DFT results

At the vdW-DF3-opt2 level, tetragonal Ga3Al2N2P3(1 0 0) [#119] (slab thickness = 7.2 Å) shows an ionization energy of 5.0 eV.

According to DFT (PBEsol), monoclinic KTlS(1 0 0) [#11] (slab thickness = 22.2 Å) has an ionization energy of 3.3 eV.